First-principles data

We ran PET-OMAD-S (machine-learned potential) on PtCuSn6 in R-3 and found that its E$_{form}$ is -0.11 eV/atom.
When tetragonal ZrY$_4$N$_5$ in #87 is calculated with PET-MAD-S 1.6 (machine-learned potential), the E$_{form}$ is -2.01 eV/atom.
When a sheet of Bi2Sb2STe5 is calculated with rev-vdW-DF2 (remark: doubtful: it includes the strain energy of another functional's geometry), the E$_{form}$ is -0.14 eV/atom.
We ran DFT-r2SCAN on Ga4Al4P5As3 in Pmm2 and found that its E$_{form}$ is -0.59 eV/atom.
When tetragonal Ga$_4$La$_2$Si$_4$ON in #123 is calculated with DFT-r2SCAN, the E$_{form}$ is -0.53 eV/atom.
We ran DFT-PBEsol on rhombohedral InAlAu$_2$O$_4$ in #166 and found that its E$_{form}$ is -1.38 eV/atom.
We ran DFT-r2SCAN on Zr3PbC in Cmcm and found that its E$_{form}$ is -0.71 eV/atom.
When CoNi4Cu3 in Cmm2 is calculated with DFT (LDA) (remark: doubtful: it includes the strain energy of another functional's geometry), the E$_{form}$ is 0.07 eV/atom.